{"compound": "InGa2As3", "space_group": "Imm2", "system": "(100) surface, 4.1 Å film", "method": "HSEsol", "ionisation energy [eV]": 5.63}
{"compound": "WMoSe4", "space_group": "Pmma", "system": "sheet, 3 layers", "method": "optB86b-vdW", "ionisation energy [eV]": 5.10}